First-principles data

tetragonal PtCuAl4 [P4/mmm, No. 123], (101)-oriented surface, d_slab = 13.4 Å; GGA-PBEsol; ⟨d_NN⟩ 2.484 angstrom; height difference between the highest and lowest nuclei in the film 11.35 angstrom; min. internuclear distance 2.445 angstrom
Y2O3, (0001) film, about 10 Å thick, with Ga for the outermost Y; GGA-PBEsol; ⟨d_NN⟩ 2.066 angstrom; separation of the outermost nuclei along the surface normal 7.346 angstrom; separation between a replacement atom and the closest atom in the rest of the thin film 1.793 angstrom
Ru5Ni [Pmn21], (100) surface, 5.4 Å film; GGA-PBE; ⟨d_NN⟩ 2.500 angstrom; height difference between the highest and lowest nuclei in the film 3.911 angstrom; min. internuclear distance 2.448 angstrom
monoclinic TiSnS2Se2 [Cm, No. 8], freestanding sheet, 2L; r²SCAN+D3(BJ); ⟨d_NN⟩ 2.511 angstrom; separation of the outermost nuclei along the surface normal 9.040 angstrom; mean interlayer distance 6.053 angstrom
tetragonal Ni2B [I4/mcm, No. 140], (101)-oriented surface, d_slab = 4.9 Å; GGA-PBE; ⟨d_NN⟩ 2.048 angstrom; height difference between the highest and lowest nuclei in the film 3.537 angstrom; min. internuclear distance 2.047 angstrom
trigonal MnNiSeTe [P3m1, No. 156], (11-20)-oriented surface, d_slab = 7.8 Å; GGA-PBE (remark: doubtful); ⟨d_NN⟩ 2.436 angstrom; height difference between the highest and lowest nuclei in the film 7.609 angstrom; min. internuclear distance 2.355 angstrom
orthorhombic AuGa [Pnma, No. 62], (001)-oriented surface, d_slab = 6.5 Å; GGA-PBE; ⟨d_NN⟩ 2.632 angstrom; height difference between the highest and lowest nuclei in the film 5.148 angstrom; min. internuclear distance 2.627 angstrom
orthorhombic PtGe2 [Pnnm, No. 58], (010)-oriented surface, d_slab = 15.5 Å; GGA-PBEsol; ⟨d_NN⟩ 2.482 angstrom; height difference between the highest and lowest nuclei in the film 13.81 angstrom; min. internuclear distance 2.446 angstrom
strontianite (SrCO3), (001)-oriented surface, d_slab = 4.2 Å; GGA-PBEsol; ⟨d_NN⟩ 1.527 angstrom; height difference between the highest and lowest nuclei in the film 3.789 angstrom; min. internuclear distance 1.295 angstrom
tetragonal FeCoPd [I4mm, No. 107], (110)-oriented surface, d_slab = 9.7 Å; GGA-PBEsol; ⟨d_NN⟩ 2.410 angstrom; height difference between the highest and lowest nuclei in the film 7.717 angstrom; min. internuclear distance 2.289 angstrom
PdSeS [P21/c], (010) surface, 5.8 Å film; GGA-PBEsol; ⟨d_NN⟩ 2.262 angstrom; height difference between the highest and lowest nuclei in the film 4.833 angstrom; min. internuclear distance 2.122 angstrom
monoclinic TiMoAl4 [C2/m, No. 12], (001)-oriented surface, d_slab = 6.0 Å; GGA-PBEsol; ⟨d_NN⟩ 2.664 angstrom; height difference between the highest and lowest nuclei in the film 4.292 angstrom; min. internuclear distance 2.590 angstrom
hcp Fe [P63/mmc, No. 194], (0001)-oriented surface, d_slab = 21.1 Å; GGA-PBEsol (remark: doubtful); ⟨d_NN⟩ 2.358 angstrom; height difference between the highest and lowest nuclei in the film 19.09 angstrom; min. internuclear distance 2.324 angstrom
monoclinic MgZnO2 [C2/m, No. 12], (010)-oriented surface, d_slab = 6.0 Å; r²SCAN; ⟨d_NN⟩ 1.987 angstrom; height difference between the highest and lowest nuclei in the film 4.691 angstrom; min. internuclear distance 1.959 angstrom
delafossite PdCoO2 [R-3m, No. 166], (10-10)-oriented surface, d_slab = 5.0 Å; GGA-PBE; ⟨d_NN⟩ 1.873 angstrom; height difference between the highest and lowest nuclei in the film 5.360 angstrom; min. internuclear distance 1.783 angstrom
NiAl, slab model of the (11-20) surface, ~8 Å slab cut parallel to {110} of the cubic parent structure, with Sn occupying the outermost Al sites; GGA-PBE; ⟨d_NN⟩ 2.461 angstrom; separation of the outermost nuclei along the surface normal 7.757 angstrom; separation between a replacement atom and the closest atom in the rest of the thin film 2.600 angstrom
orthorhombic AgF2, freestanding sheet, layer number N = 1; PBE+D3(BJ); ⟨d_NN⟩ 2.101 angstrom; separation of the outermost nuclei along the surface normal 1.834 angstrom; unit cell dimension a 3.951 angstrom; b-axis length 5.981 angstrom
orthorhombic SnS [Pnma, No. 62], (010)-oriented surface, d_slab = 8.0 Å; GGA-PBEsol; ⟨d_NN⟩ 2.563 angstrom; height difference between the highest and lowest nuclei in the film 5.920 angstrom; min. internuclear distance 2.518 angstrom
rhombohedral Zr3CN [R-3, No. 148], (0001)-oriented surface, d_slab = 5.3 Å; GGA-PBEsol; ⟨d_NN⟩ 2.114 angstrom; height difference between the highest and lowest nuclei in the film 3.771 angstrom; min. internuclear distance 2.083 angstrom
monoclinic HgZn5Te6 [Cm, No. 8], (010)-oriented surface, d_slab = 19.5 Å; r²SCAN; ⟨d_NN⟩ 2.640 angstrom; height difference between the highest and lowest nuclei in the film 18.35 angstrom; min. internuclear distance 2.586 angstrom
trigonal Al2AsSb [P3m1, No. 156], (11-20)-oriented surface, d_slab = 4.2 Å; GGA-PBEsol; ⟨d_NN⟩ 2.463 angstrom; height difference between the highest and lowest nuclei in the film 2.913 angstrom; min. internuclear distance 2.406 angstrom
Ta2WSi6, (001) film, about 13 Å thick ({0001} on the underlying hexagonal axes), with Hf for the outermost Ta; GGA-PBE; ⟨d_NN⟩ 2.576 angstrom; separation of the outermost nuclei along the surface normal 11.18 angstrom; separation between a replacement atom and the closest atom in the rest of the thin film 2.668 angstrom
tetragonal FeCoNi [I4mm, No. 107], (100)-oriented surface, d_slab = 6.1 Å; GGA-PBEsol; ⟨d_NN⟩ 2.371 angstrom; height difference between the highest and lowest nuclei in the film 4.751 angstrom; min. internuclear distance 2.320 angstrom
rhombohedral Ni2Al5 [R-3m, No. 166], (11-20)-oriented surface, d_slab = 5.7 Å; GGA-PBE; ⟨d_NN⟩ 2.438 angstrom; height difference between the highest and lowest nuclei in the film 4.380 angstrom; min. internuclear distance 2.341 angstrom